DFT results

atomic N adsorbed on Ru(10-11) | rev-vdW-DF2 | d(N_ads–Ru_surf), shortest 2.01 Å
intermediate in the aqueous cleavage of the Si-Si bond of SiH2(OH)-SiH2F (a cluster model of silicon) by water, 3 further explicit waters, in pure water, associative path; at this point: adduct | ωB97M-V/SMD//B3LYP-D4 | Wiberg bond index of the Si–Si bond to the leaving group 0.94 | IAO charge on the central Si atom 0.97 e | partial charge on the leaving silicon from intrinsic atomic orbital analysis 0.72 e
bcc Mo(110) / Al-terminated θ-CuAl2(110) junction, layers listed bottom to top, 15:5 commensurate supercell, up to 2.8% strain, close-packed directions misaligned by 2° between successive crystals | r²SCAN (remark: this method missed its lab check; an idealized interface) | Wad (CuAl2 on Mo) 3.13 J/m²
monoclinic HfO2(010) between Pt(111) electrodes, Pt atom (bonded to 9 Pt at 2.66 to 2.87 Å; in the electrode's outer plane) in a stack | LAK ΔSCF on r2SCAN geometries (remark: atoms' shifts narrowly missed their lab check; one small model of the interface) | Pt 4f chemical shift from the mean binding energy in the electrode interior -0.09 eV
OH-terminated amorphous Al2O3 (7.2 OH nm⁻²), reaction [C4H12NSi]* + Mo(PhEt)2 → [C4H12NSi]Mo(PhEt)* + PhEt (Mo(PhEt)2 = bis(ethylbenzene)molybdenum) at a full inhibitor layer of bis(dimethylamino)dimethylsilane (bound by SiMe2(NMe2)2 + H* → SiC4H12N* + C2H7N; 1.8 per nm²), less one molecule per cell,, lateral cell area 1.11 nm², under 10 Pa of gas | transition-state theory on r2SCAN+rVV10 (remark: not checked against measurements; crowded by its periodic images; from a constrained structure, not a true saddle; one patch of a glass that a learned potential made; the slab has a lower form; with estimated vibrations) | log10 of the prefactor of the reaction from the adsorbed state in s⁻¹ at 250 °C 12.2 | log k (base 10, k in s⁻¹) for the surface reaction from the adsorbed state at 250 °C -17.4
HCHO adsorbed on Si-terminated TaSi2(10-12) | detailed balance with unit sticking on RPBE//rev-vdW-DF2 (remark: the same calculation in rev-vdW-DF2 missed its lab check on binding energies; the surface itself rearranges) | log10(kd/s⁻¹) for desorption at 200 °C 6.5 | log10(kd/s⁻¹) for desorption at 300 °C 8.4 | log10(kd/s⁻¹) for desorption at 400 °C 9.7
clean Cu(111), triethylaluminium adsorbed, 0.88 nm² surface unit cell | transition-state theory on rev-vdW-DF2//r2SCAN+rVV10 (remark: this method missed its lab check on desorption; crowded by its periodic images) | activation energy for molecular desorption from the Arrhenius equation at 250 °C 0.98 eV | 150 °C rate constant for desorption as the intact molecule, as log10(k/s⁻¹) 6.7 | 250 °C rate constant for desorption as the intact molecule, as log10(k/s⁻¹) 9.0 | 350 °C rate constant for desorption as the intact molecule, as log10(k/s⁻¹) 10.5 | 450 °C rate constant for desorption as the intact molecule, as log10(k/s⁻¹) 11.5
BPSG with an atomic ratio B:P:Si = 3:2:14 (modeled as Si28B6P4O75), one CH4 molecule, TS at one cell's bottleneck, 5 Si/2 B/7 O ring, center 1.98 Å from nearest undisplaced glass atom, min. contact H–O 2.03 Å | r2SCAN+rVV10 (remark: the glass is a bond-switching model; bonds of the glass change; counted from a lower form of the glass) | harmonic wavenumber ν̃ of the 13th highest guest mode in a rigid glass matrix 330 cm-1 | harmonic wavenumber ν̃ of the 14th highest guest mode in a rigid glass matrix 190 cm-1
amorphous SiO2 with one OH group to six Si (modelled as Si36O75H6), one H2 molecule, at one cell's lowest site, centred 2.94 Å from the nearest atom of the undisturbed glass, closest contact H to O 2.71 Å | r2SCAN on r2SCAN+rVV10 geometries (remark: not checked against measurements; the glass is a bond-switching model) | E(host + dissolved gas) − E(host) − E(free gas) -0.03 eV
amorphous InGaZnO4 (cooled at 270 K/ps), Zn atom (bonded to 4 O; 2.48 Å from the defect) at interstitial H (charge +1; as a hydroxyl; nearest metals Zn at 2.4 Å, Zn at 2.5 Å, Ga at 2.6 Å, In at 2.8 Å and Zn at 2.8 Å) | r²SCAN (remark: not checked against measurements; a learned potential made the glass; includes a lasting rearrangement of the glass; without the cell's charged background, about 0.2 eV higher per unit of positive charge; with the core hole its sign may differ) | ΔEB(Zn 1s, initial state) with respect to the pristine-film Zn average -0.21 eV | defect-induced initial-state shift in the Zn 1s binding energy of the same atom 0.06 eV
anti-aligned ZrSe2 bilayer with a lateral offset midway between those of AbC AcB and AbC BaC stacking, under +2% biaxial strain, stacking listed bottom to top, anions in uppercase | rev-vdW-DF2 (remark: not checked against measurements; sensitive to the choice of valence shells) | stacking energy with respect to AbC AcB 13.62 meV per unit cell | interlayer spacing d (between the facing atomic planes) 3.161 Å
cubic diamond (carbon), divacancy (V2) (Vac_C–Vac_C), ground-state configuration in each charge state | HSE (remark: the spin is unsure) | relaxation volume for q = -1, EF at the VBM -0.2 Å^3 | relaxation volume ΔV_rel of the -1 charge state, Fermi energy at the conduction band edge -1.1 Å^3 | lowest (most negative or least positive) strain derivative of the formation energy among defect orientations, (001) biaxial tension, charge state -1, Fermi level at the valence band maximum -34 meV/% | biaxial strain coefficient of the defect formation energy ((001) plane, tensile positive), highest value over all orientations, charge state -1, Fermi energy at the valence-band edge 35 meV/% | strain derivative of the defect formation energy for uniaxial stress along [110] (tensile strain positive), charge state -1, EF at the VBM, minimum over defect orientations -55 meV/% | maximum strain derivative of the defect formation energy over orientations, uniaxial tension along [110], charge state -1, Fermi level at the VBM 34 meV/%
CHNH on the Si-terminated (110) surface of Mo5Si3 | RPBE//rev-vdW-DF2 (remark: the same calculation in rev-vdW-DF2 missed its lab check) | reaction energy to form it from the gases CH4, NH3 and H2 1.72 eV
gas-phase dissociation BH3(py)⁺ → BH2(py) + H⁺, py: pyridine | ωB97M-V//ωB97X-D3(BJ) (remark: not checked against measurements) | E_diss at 0 K 8.01 eV
free-standing (110) slab of monoclinic (P21/c) Hf0.5Zr0.5O2 with 8 cation layers, interleaved Hf and Zr planes, top and bottom surfaces each with 2 H2O adsorbed per 38 Å² cell | PBEsol on r2SCAN+rVV10 geometries (remark: the same calculation in r2SCAN+rVV10 missed its lab check) | specific surface energy (mean of both faces, relative to the crystal and free H2O at 0 K) 0.12 J/m² | E_ads per H2O on the clean slab (negative if exothermic) -1.587 eV
polar o-HfO2 co-doped with cation-site Gd (3.12%) and anion-site F (1.56%), unstressed, one Hf31GdO63F special quasi-random structure, single-domain, long axis labelled 1, positive 3 along the polarization relative to the fluorite parent phase | HSE (remark: not checked against measurements) | e33 piezoelectric coefficient -1.30 C/m² | e31 piezoelectric coefficient -1.85 C/m² | e32 piezoelectric coefficient -1.40 C/m² | e15 piezoelectric coefficient -0.31 C/m² | e24 piezoelectric coefficient 0.53 C/m²
polar orthorhombic (Pca21) ZrO2 with Sn on 6.25% of the cation sites and uncompensated vacancies on 3.12% of the O sites, stress-free, one quasi-random Zr30Sn2O62 cell, single domain, axis 1 the long one and 3 along the polarization as counted from fluorite | GGA-PBEsol (remark: not checked against measurements) | C11 323 GPa | C22 327 GPa | C33 329 GPa | C23 111 GPa | C13 95 GPa | C12 119 GPa
Te-substituted Pca2₁ ZrO2, 12.5% of cation sites, σ = 0, Zr28Te4O64 SQS (one configuration), homogeneous P reversal through P4_2/nmc | HSE06 on r2SCAN+rVV10 geometries (remark: not checked against measurements; the tetragonal structure is distorted) | ferroelectric switching barrier 96.2 meV per formula unit
the reaction N(CH3)2* + HCOOH* → HN(CH3)2* + HCOO* on Mo(321) | rev-vdW-DF2 (remark: not checked against measurements) | energy of reaction with all species adsorbed separately -0.20 eV
gaseous Ru(NH2)3, name: triamidoruthenium | r2SCAN-D4//ωB97X-D3(BJ) (remark: not checked against measurements) | IE_v 7.58 eV | vertical electron affinity 0.52 eV | EA_ad 0.61 eV | VDE of the anion 0.53 eV
α-cristobalite SiO2(101) with 4.9 single silanols per nm², band of the bend of OH bonded to Si (2 modes per cell) at the reacting site before the step O-HfCl3* + H2O → O-HfCl2(OH)* + HCl (earlier: HfCl4 binds at O-H and loses Cl as HCl), 1.6 nm² cell | r2SCAN+rVV10 (remark: such values missed their lab check in r2SCAN+rVV10; less sure, as it couples to atoms that were held) | harmonic wavenumber of the lowest mode in the band 859 cm-1 | harmonic vibrational frequency of the band's highest mode 878 cm-1 | harmonic frequency (E ⊥ surface) 872 cm-1 | harmonic frequency for in-plane polarization 861 cm-1
hcp cobalt (P63/mmc), interstitial H, lowest-energy structure on the migration pathway | RPBE | local magnetic moment on the solute atom 0.0 μB | total magnetization change on defect formation -0.5 μB
amorphous InGaZnO_x (In/Ga/Zn molar ratio 1/1/4), O atom (neighbours Ga at 1.84 Å (which has 3 O), Zn at 1.96 Å (4 O), Zn at 1.97 Å (4 O), Zn at 2.16 Å (4 O); 2.79 Å from the defect) at an O vacancy (charge +1; the missing O was bonded to 2 Ga and 2 Zn; nearest metals Ga at 1.8 Å, Ga at 1.9 Å, Zn at 2.5 Å, Zn at 2.7 Å and Zn at 3.3 Å) | HSE06 on r2SCAN geometries (remark: a learned potential made the glass; it may ionize in a larger cell; this form is never the stable one in HSE06) | local s spin magnetization inside the PAW sphere 0.007 electrons | np↑ − np↓ within the atomic PAW sphere 0.048 electrons
the gas-phase dissociative electron attachment e⁻ + SiFBr → SiBr⁻ + F | CCSD(T)//ωB97X-D3(BJ) (remark: not checked against measurements) | Eth (thermochemical, 0 K) 4.90 eV